Calculated properties

DFT (r2SCAN) run on amorphous InGaZnO_x (In/Ga/Zn molar ratio 1/1/4), O atom (neighbours Ga at 1.89 Å (which has 4 O), Zn at 1.97 Å (4 O), Zn at 2.06 Å (4 O), Zn at 2.08 Å (3 O); 2.61 Å from the defect) at an O vacancy holding one H (charge -1; as H on metal; the missing O was bonded to 2 Ga and 2 Zn; nearest metals Zn at 1.3 Å, Ga at 1.9 Å, Ga at 2.4 Å, Zn at 2.5 Å and Zn at 2.9 Å) (remark: such values missed their lab check; a learned potential made the glass; metals trap two of the electrons, and in HSE06 such forms are almost never as stable as charge +1) finished: quadrupole coupling C_Q of ¹⁷O = 2.47 MHz, field-gradient asymmetry η = 0.51
r²SCAN + T-matrix run on cubic diamond (carbon), Pt(C) defect, -1 charge state with 3 unpaired e⁻ (remark: not checked against measurements; leaves out scattering by the defect's spin or reorientation) finished: lowest resonant phonon-scattering frequency (sharp or broad, from the scattering phase shifts) = 4.7 THz